- orthorhombic CrCl₂ in #58: r2SCAN+U shifted to the HSE06 gap direct absorption edge (α = 1 μm⁻¹) 3.63 eV, computed absorption threshold measured from the band-gap energy 0.11 eV, direct absorption edge (α = 10 μm⁻¹) 3.72 eV, direct absorption coefficient at 589 nm 0.00 per μm, limiting efficiency of a 0.5-micrometre-thick solar cell based on the direct absorption spectrum 0.7 %
- orthorhombic NaBr₃ in #62: r2SCAN+rVV10 shifted to the HSE06 gap direct absorption edge (α = 1 μm⁻¹) 3.38 eV, computed absorption threshold measured from the band-gap energy 0.15 eV, direct absorption edge (α = 10 μm⁻¹) 3.47 eV, direct absorption coefficient at 589 nm 0.00 per μm, limiting efficiency of a 0.5-micrometre-thick solar cell based on the direct absorption spectrum 1.9 %